Calculated properties

slab model of the orthorhombic Pca21 ZrO<sub>2</sub> (100) surface (free-standing, 6 cation layers), c-polar, 1×2 surface cell (51 Å²), clean faces, 1 La_Zr + 1 F_O, both at the outermost cation layer by PBEsol on r2SCAN+rVV10 geometries (remark: the same calculation in r2SCAN+rVV10 missed its lab check; the doped film is only metastable) → relative energy of La at this site vs. the film center (negative if more stable here) -1.898 eV per La